Computed values

Task: estimate the r²SCAN+rVV10 result for SnS$_2$ in No. 164 (1T polytype, in tension along [2-1-10], other stresses relaxed) (remark: past the first instability in r2SCAN+rVV10).
Answer: bond distance r_Sn–S (bond with the largest elongation, ε$_{tensile}$ = 32.5%) 2.952 Å and bond distance r_Sn–S (bond with the largest elongation, ε$_{tensile}$ = 35%) 2.986 Å

Task: estimate the DFT (r2SCAN) result for an O atom (bonded to 2 In and 2 Zn; 3.68 Å from the defect) at interstitial H (charge -1; as a hydroxyl; nearest metals Zn at 2.5 Å, Zn at 2.6 Å, Zn at 2.6 Å, In at 2.7 Å and In at 2.7 Å) in a-In-Zn-O (cation ratio In:Zn = 1:2) (remark: such values missed their lab check; a learned potential made the glass; it may ionize in a larger cell; metals trap two of the electrons, and in HSE06 such forms are almost never as stable as charge +1; includes a lasting rearrangement of the glass).
Answer: electric quadrupole coupling constant C_Q of the O-17 nucleus -1.92 MHz and EFG asymmetry parameter η 0.81

Q: What does rev-vdW-DF2 on r²SCAN+rVV10 geometries give for the reaction P-O + HBr → P-Br + H-O of one molecule with one P-O bond in phosphosilicate glass (P/Si molar ratio 0.125, simulated as Si$_{32}$P$_4$O$_{74}$) (at one 1.55 Å bond picked as typical, with the attacked P bonded to 4 O, and the leaving O to 1 P and 1 Si at an angle of 152° to the bond) (remark: barely checked against measurements; the glass is a bond-switching model; probably about 0.2 eV too low, to judge by coupled cluster on molecules)?
A: The E$_{TS}$ (vs. free gas + empty glass) is 2.20 eV and the energy barrier relative to the most stable pre-reaction complex at the bond is 2.10 eV.

Q: What does hybrid DFT (HSE06) give for Ta substituting for Al (Ta$_{\mathrm{Al}}$) in InAlP$_2$ in No. 115?
A: The r$_{min}$(Ta–P), charge state q = -1 is 2.45 Å and the Ta dopant offset from the lattice site at q = -1 is 0.12 Å.

Task: estimate the harmonic transition-state theory on rev-vdW-DF2 result for HCOOH* dissociation into COOH* + H* on the Ru(10$\bar{1}$5) surface at an acac coverage of 1.8 nm⁻² (1.69 nm² cell, acac: acetylacetonate) (remark: this method missed its lab check on clean surfaces' barriers; the saddle is mainly another motion than the bond's breaking).
Answer: log10 of the forward rate coefficient in s⁻¹ at 200 °C 11.4, log10 of the forward rate coefficient in s⁻¹ at 300 °C 11.8, log10 of the forward rate coefficient in s⁻¹ at 400 °C 12.0 and 300 °C reverse rate constant per site at unit coverages, log10(k/s⁻¹) 4.4

Q: What does DFT (r2SCAN) give for the F–Al complex (F$_{\mathrm{i}}$–Al$_{\mathrm{Ge}}$) in α-Ge (at the measured lattice, charge 0, C1 but nearly Cs symmetry, local vibrational mode: the 3rd highest of 4, an asymmetric Ge-Al-Ge stretch) (remark: the cell may be too small)?
A: The ν$_{harm}$ is 404 cm⁻¹ and the harmonic mode frequency ω (64-site supercell, Brillouin zone sampled at one point) is 398 cm⁻¹.

Task: estimate the r²SCAN+rVV10 result for a surface O atom (bonded to Y, and to Ti of the adsorbate; 0.7 Å above the adsorbate-free surface's top heavy atom) beside the adsorbed product of the step O-H* + Ti(NMe2)4 → O-Ti(NMe2)3* + HNMe2 on hydroxylated bixbyite Y$_2$O$_3$(111) surface with 3.1 bridging OH groups per nm² (coverage 0.52 per nm²) (remark: the product may have lower forms).
Answer: oxygen–yttrium bond length 2.30 Å and d(O–Ti_ads) 1.71 Å

Q: What does HSE06 on r²SCAN geometries give for an O atom (bonded to 4 In; 3.39 Å from the defect) at an O vacancy with one H 2.6 Å away (charge -1; as H on metal; the missing O was bonded to 4 In; the metals nearest to the vacant site are In at 1.8 Å, In at 2.1 Å, In at 2.3 Å, In at 3.0 Å and In at 3.9 Å) in a-In$_2$O$_3$ (remark: such values missed their lab check; a learned potential made the glass; it may ionize in a larger cell; metals trap two of the electrons, and in HSE06 such forms are almost never as stable as charge +1)?
A: The electric quadrupole coupling constant C_Q of the O-17 nucleus is 2.78 MHz.

Q: What does LAK on r²SCAN geometries give for a Zn atom (bonded to 4 O at 1.85 to 2.10 Å) in amorphous 1:4:1 indium-gallium-zinc oxide (defect-free, quenched sample 3) (remark: such values missed their lab check; a learned potential made the glass)?
A: The nuclear quadrupole coupling constant C_Q of ⁶⁷Zn is -34.2 MHz.

Task: estimate the r²SCAN molecular dynamics result for the recoil ejection of HfF from the surface of hydroxylated monoclinic HfO2(001), with 7.6 bridging OH per nm², then modified (OH replaced by F: 0.9 per nm²) (kick along the outward normal to the group HfF as a whole with ligands that it shared with its neighbours, which has 5 Hf-O and 1 F-Hf bonds to the surface and whose Hf lies 1.75 Å below the highest atom, 1.06 nm² cell at 0 K, one trajectory after a recoil of 17.99 eV, the departing fragment being the kicked atoms with any ligands that hung on them, less any that have broken away) (remark: may be off, as the trajectory didn't conserve energy well).
Answer: surface-ward force on the departing fragment at 136.3 fs 1.73 eV/Å, surface-ward force on the departing fragment at 174.91 fs -1.44 eV/Å, surface-ward force on the departing fragment at 212.19 fs 1.88 eV/Å, surface-ward force on the departing fragment at 255.49 fs -0.09 eV/Å, surface-ward force on the departing fragment at 302.3 fs -1.19 eV/Å and surface-ward force on the departing fragment at 355.9 fs -0.21 eV/Å

Q: What does DFT (r2SCAN) give for Y diffusing by the vacancy mechanism in NiAl in No. 221 (starting from Y on Ni's site and a vacancy of Ni, whose lowest pair has Y moved to Al's site, rich limits set by the pure elements or spontaneous vacancies, ignoring other compounds) (remark: this method missed its lab check; may not be converged with the cell's size; an upper bound; diffusion in real samples may be far faster)?
A: The Q with thermal equilibrium vacancies (Ni-rich limit) is 3.23 eV and the Q with thermal equilibrium vacancies (Al-rich limit) is 2.17 eV.

Task: estimate the PBEsol on HSE06 geometries result for Ru on Zr's site in monoclinic ZrO2 in P21/c (charge +2, spin 1, about C1 symmetry, nucleus: Ru with 7 O at 1.84 to 2.15 Å, part of the defect and with the most spin) (remark: not checked against measurements; the ground state is unsure).
Answer: C$_Q$(¹⁰¹Ru) 110 MHz

Q: What does r²SCAN+rVV10//rev-vdW-DF2 give for CH$_3$O on N(CH$_3$)$_2$-precovered Mo(321) (3.6 N(CH$_3$)$_2$/nm²) (1.11 nm² cell) (remark: the same calculation in rev-vdW-DF2 missed its lab check on clean surfaces)?
A: The formation energy E$_f$ with respect to gaseous CH$_4$, H$_2$O and H$_2$ is -0.31 eV and the adsorption energy relative to that on the clean surface (positive = destabilized) is 0.58 eV.

Task: estimate the hybrid DFT (HSE06) result for a F interstitial defect (F$_{\mathrm{i}}$) in Ga$_7$AlAs$_8$ in No. 216 (an ordered alloy).
Answer: r$_{min}$(F–Al), charge state q = +1 1.76 Å and r$_{min}$(F–Al), charge state q = -1 1.81 Å

Task: estimate the r²SCAN+rVV10 result for the reaction O-H* + SiH3(NiPr2) → O-SiH3* + HNiPr2 (first ligand exchange) on 4H-SiC(0001) saturated with OH, one on every outermost Si atom (0.98 nm² cell) (remark: on the hexagonally stacked one of this polytype's two terraces).
Answer: Si-O bond length of the newly formed bond in the product 1.62 Å

Task: estimate the PBEsol on HSE06 geometries result for the Li–Al complex (Li$_{\mathrm{Zn}}$–Al$_{\mathrm{Zn}}$) in InGaZnO$_4$ in No. 10 (Ga and Zn ordered in rows, charge +1, spin 1/2, about C1 symmetry, nucleus: In with 6 O at 2.15 to 2.26 Å, 3.12 Å from the atom with the most spin).
Answer: quadrupolar coupling constant C$_Q$ of ¹¹⁵In 200 MHz and site spin magnetisation (Voronoi-cell integration) -0.002 electrons

Task: estimate the r²SCAN with semicore states result for an O atom (bonded to 2 Ga and 1 Zn at 1.82 to 1.98 Å) in a-Ga-Zn-O (cation ratio Ga:Zn = 2:1) (defect-free, quenched sample 4) (remark: such values missed their lab check; a learned potential made the glass).
Answer: electric quadrupole coupling constant C_Q of the O-17 nucleus 6.18 MHz

Task: estimate the r²SCAN ΔSCF result for a Zn atom (with a share of the trapped electrons; neighbours O at 2.03, 2.05 and 2.05 Å; nearest metal Zn at 2.54 Å; 1.27 Å from the defect) at an O vacancy (charge 0; the missing O was bonded to 4 Zn; nearest metals Zn at 1.3 Å, Zn at 1.7 Å, Zn at 1.8 Å, Zn at 2.9 Å and Zn at 3.5 Å) in a-Ga-Zn-O (cation ratio Ga:Zn = 1:5) (remark: not checked against measurements; a learned potential made the glass).
Answer: Zn 2p chemical shift in binding energy, referenced to the average of all Zn sites in the defect-free film -0.16 eV

Q: What does RPBE//r²SCAN+rVV10 give for the reaction CoCp(CO)2 → Co(C5H5)(CO)* + CO* (dissociative adsorption) on unpassivated Ti(0001) surface (1.19 nm² cell) (remark: r2SCAN+rVV10 missed its lab check on barriers; its electronic state is in doubt; may bind too weakly, as it quenches the slab's magnetism in r2SCAN+rVV10; r2SCAN+rVV10's magnetism here may be an artefact)?
A: The surface reaction barrier from the adsorbed reactant, E$_{act}$ is 0.67 eV.

Task: estimate the r²SCAN+rVV10 result for a surface Al atom (bonded to 3 Al, and to O, C and W of the adsorbate; 0.9 Å above the adsorbate-free surface's top heavy atom) beside reacted W(CO)6 (split into C6O5W (on Al) and O (on Al)) on Al(111) (clean surface) (coverage 0.91 per nm²) (remark: other products may be lower).
Answer: minimum Al–Al bond length 2.80 Å, maximum Al–Al bond length 3.00 Å, d(Al–O_ads) 1.82 Å, d(Al–C_ads) 1.93 Å and d(Al–W_ads) 2.77 Å

Q: What does HSE06+D3(BJ)//r²SCAN+rVV10 give for a single Na adatom on Si(100)-(2×1), with one H on each dimer atom (remark: the same calculation in r2SCAN+rVV10 missed its lab check on metal adatoms; may depend on the cell and k-mesh)?
A: The adsorption energy relative to the free atom (negative = bound) is -1.146 eV.

Q: What does transition-state theory with Eckart tunneling on PBE0-D3(BJ)//ωB97X-D3(BJ) give for the homogeneous gas-phase protolytic reaction between SiH(CH$_3$)$_3$ and H$_2$ producing SiH$_2$(CH$_3$)$_2$ and CH$_4$ (remark: the same calculation in ωB97M-V missed its lab check on rates)?
A: The log10 rate constant (cm3 molecule-1 s-1, 100 °C, high-P limit) is -49.8, the log10 rate constant (cm3 molecule-1 s-1, 200 °C, high-P limit) is -42.1, the log10 rate constant (cm3 molecule-1 s-1, 300 °C, high-P limit) is -36.9 and the log10 rate constant (cm3 molecule-1 s-1, 400 °C, high-P limit) is -33.2.

Task: estimate the r²SCAN+rVV10 result for monoclinic (P21/c) HfO2 with Al on 6.25% of the cation sites and Mo on 3.12% of the cation sites (stress-free, one quasi-random Hf29Al2MoO64 cell).
Answer: monoclinic angle β 99.0 degrees and V per cation 33.91 Å3

Task: estimate the r²SCAN+rVV10 result for a rearranged form of bare C54-TiSi2(001), after adsorbing 11.5 O per nm² (1.57 nm² cell) (remark: a rebuilt layer, which a real surface needn't reach; from a provisional projection; r2SCAN+rVV10's magnetism here may be an artefact).
Answer: bond-averaged ICOHP before surface treatment for the surviving backbonds to Si and Ti of a surface Ti atom to which the treatment attaches 1 O -1.54 eV and mean ICOHP of the retained back-bonds between surface Ti bound to 1 newly introduced O and its Si and Ti neighbours, following modification -1.49 eV